First-principles data

Within r²SCAN with HSE06 band edges, Ce at the Li position (Ce(Li)) in ferroelectric LiNbO3 (remark: a charge may not be stable; less sure for a partly filled d or f shell; the host's gap is unsure; not checked against measurements) is found to have a (+2/+1) charge transition level above the VBM of 4.39 eV and a (+2/+1) charge transition level below the CBM of 0.64 eV. Within rev-vdW-DF2//r²SCAN+rVV10, the reaction HfCp(NMe2)3 → Hf(C5H5)(NMe2)2* + NMe2* (opening one of the surface's Si-O bonds; HfCp(NMe2)3 = (cyclopentadienyl)tris(dimethylamido)hafnium) on dried amorphous SiO2, with strained, exposed Si and 1.4 free OH per nm² (1.45 nm² cell) (remark: r2SCAN+rVV10 missed its lab check on barriers; a lower path may exist; an unconfirmed saddle; one patch of a glass that a learned potential made; the slab has a lower form) is found to have a saddle-point energy relative to the isolated reactants of -1.99 eV. Within ωB97M-V/SMD//B3LYP-D4, the second transition state in the aqueous cleavage of the Si-N bond of Si(OH)3-N(SiH3)2 (a cluster model of silicon nitride) by HF with H3O⁺ (3 further explicit waters, etchant at 1 mol/L, its parts already together, associative path; at this point: Si-N breaks) is found to have a Si-N Wiberg bond order (bond to the leaving group) of 0.20, a net atomic charge of the silicon centre from intrinsic atomic orbitals of 1.95 e and an intrinsic atomic orbital (IAO) charge of the departing nitrogen of -1.14 e. Within scalar-relativistic Hartree-Fock, an isolated system of one neutral yttrium atom and one neutral iodine atom (lowest-lying state found, central collision (b = 0), energy in the centre-of-mass frame) (remark: not checked against measurements) is found to have a r_min(E = 1 eV) of 2.190 Å, a r_min(E = 3 eV) of 2.094 Å, a r_min(E = 10 eV) of 1.893 Å, a r_min(E = 30 eV) of 1.625 Å, a r_min(E = 100 eV) of 1.274 Å and a r_min(E = 300 eV) of 0.971 Å. Within HSE, In at the Hf position (In(Hf)) in 1T-HfS2 in P-3m1, trigonal is found to have an In–S nearest-neighbour bond length for charge -1 of 2.61 Å and an In off-site displacement, q = -1 of 0.00 Å. A Zn atom (bonded to 4 O; 2.75 Å from the defect) at interstitial H (charge -1; as H on metal; nearest metals Zn at 1.6 Å, Zn at 2.7 Å, Zn at 2.8 Å, Zn at 3.0 Å and Zn at 3.2 Å) in amorphous Ga-Zn-O with Ga:Zn = 1:5 was studied in r²SCAN (remark: such values missed their lab check; a learned potential made the glass; usually not the lowest form at this charge; includes a lasting rearrangement of the glass), where its QCC C_Q for Zn-67 equals -32.6 MHz and its asymmetry η_Q of the quadrupole coupling tensor equals 0.42. Within PBEsol on r²SCAN+rVV10 geometries, perovskite-phase SrTiO3 with 2 niobium substituted for titanium and 1 strontium vacancy for every 4 formula units (zero-stress geometry in C2, lowest-energy atomic arrangement found, axes chosen so that a_pc ≤ b_pc ≤ c_pc) (remark: this method missed its lab check) is found to have an ε_∞,aa of 6.06, an ε_∞ along b of 5.94 and an ε_∞ along c of 5.80. An ordered monolayer of the silanetriol C11H26O4Si (O-H* + R-Si(OH)3 → O-Si(OH)2R* + H2O, R = 11-hydroxyundecyl) on β-Si3N4(0001) surface with 6.0 OH/nm² and 6.0 NH/nm² (4 molecules per square nanometre, with 2 in the computational cell) was studied in rev-vdW-DF2 (remark: not checked against measurements; the silanes aren't cross-linked), where its grafting energy per molecule from the vapour onto the ungrafted surface (favourable when negative) equals -1.21 eV and its reaction energy per unit area relative to the uncoated surface and gas-phase molecules (negative = favorable) equals -4.9 eV/nm².